Simulation summary

Formula & Case & Theory & Remark & Result \\
\hline
amorphous In-Ga oxide (In:Ga = 1:1) & Ga atom (bonded to 5 O; 3.42 Å from the defect) at an O vacancy holding two H (charge 0; as two H on metals; the missing O was bonded to 2 In and 2 Ga; nearest metals Ga at 2.2 Å, Ga at 2.2 Å, In at 2.3 Å, In at 2.8 Å and In at 3.4 Å) & LAK on r2SCAN geometries & such values missed their lab check; a learned potential made the glass & C_Q (e²qQ/h) of ⁷¹Ga -15.1 MHz \\
amorphous In-Ga-Zn oxide (In:Ga:Zn = 1:4:1) & 102 O atoms, defect-free, quenched sample 3 & r2SCAN with semicore states & such values missed their lab check; a learned potential made the glass & mean absolute C_Q(¹⁷O) (all sites) 4.69 MHz; average absolute nuclear quadrupole coupling constant (C_Q) of ¹⁷O for the 83 sites with 3-fold metal coordination 5.05 MHz; average absolute nuclear quadrupole coupling constant (C_Q) of ¹⁷O for the 19 sites with 4-fold metal coordination 3.09 MHz \\